At the DFT-r2SCAN level, Zr$_2$Pd$_3$Zn$_2$ (C2/m) shows a reflectivity (450 nm) of 48 %, a reflectivity (550 nm) of 49 %, a reflectivity (633 nm) of 51 % and a reflectivity (650 nm) of 52 %.
According to DFT-r2SCAN, Li$_2$Si (R$\bar{3}$m) has a reflectivity (450 nm) of 18 %, a reflectivity (550 nm) of 42 %, a reflectivity (633 nm) of 53 % and a reflectivity (650 nm) of 54 %.
At the DFT-r2SCAN level, Zr$_4$NiP (P4/mcc) shows a reflectivity (450 nm) of 51 %, a reflectivity (550 nm) of 57 %, a reflectivity (633 nm) of 57 % and a reflectivity (650 nm) of 57 %.
At the DFT-r2SCAN level, YAu$_2$Si$_2$ (P4/nmm) shows a reflectivity (450 nm) of 53 %, a reflectivity (550 nm) of 57 %, a reflectivity (633 nm) of 54 % and a reflectivity (650 nm) of 53 %.
According to r2SCAN+rVV10, La5YSe6 (C2/m) has a reflectivity (450 nm) of 16 %, a reflectivity (550 nm) of 29 %, a reflectivity (633 nm) of 43 % and a reflectivity (650 nm) of 50 %.
At the DFT-r2SCAN level, TiVC2 (R-3m) shows a reflectivity (450 nm) of 55 %, a reflectivity (550 nm) of 47 %, a reflectivity (633 nm) of 44 % and a reflectivity (650 nm) of 44 %.
According to DFT-r2SCAN, La3ScIn4 (P4/mmm) has a reflectivity (450 nm) of 57 %, a reflectivity (550 nm) of 59 %, a reflectivity (633 nm) of 57 % and a reflectivity (650 nm) of 57 %.
According to DFT-r2SCAN, Ir2InB2 (Fddd) has a reflectivity (450 nm) of 41 %, a reflectivity (550 nm) of 39 %, a reflectivity (633 nm) of 40 % and a reflectivity (650 nm) of 40 %.
According to DFT-r2SCAN, Ta$_2$VMo (Fm$\bar{3}$m) has a reflectivity (450 nm) of 50 %, a reflectivity (550 nm) of 49 %, a reflectivity (633 nm) of 49 % and a reflectivity (650 nm) of 49 %.
According to DFT-r2SCAN, LaPt3Al2 (P6/mmm) has a reflectivity (450 nm) of 53 %, a reflectivity (550 nm) of 53 %, a reflectivity (633 nm) of 57 % and a reflectivity (650 nm) of 58 %.
At the DFT-r2SCAN level, Y$_2$Pd$_5$Pt$_5$ (Pmmm) shows a reflectivity (450 nm) of 58 %, a reflectivity (550 nm) of 62 %, a reflectivity (633 nm) of 65 % and a reflectivity (650 nm) of 66 %.
At the DFT-r2SCAN level, Y$_5$In$_2$Ga$_2$ (Cmce) shows a reflectivity (450 nm) of 44 %, a reflectivity (550 nm) of 48 %, a reflectivity (633 nm) of 54 % and a reflectivity (650 nm) of 56 %.